With r2SCAN, we obtain for Zr₄Ru₃Ir [Pmmm] an E_form of -0.76 eV/atom.
With r2SCAN+rVV10, we obtain for C₁₂H₁₂CaN₂O₈ [P2₁/c] an E_form of -0.60 eV/atom.
Calculations on NaPbIn2Br6 [R3] with r2SCAN+rVV10 yield an E_form of -1.00 eV/atom.
With r2SCAN, we obtain for Ca₂Mg₂CuP₃ [P6₃/mmc] an E_form of -1.07 eV/atom.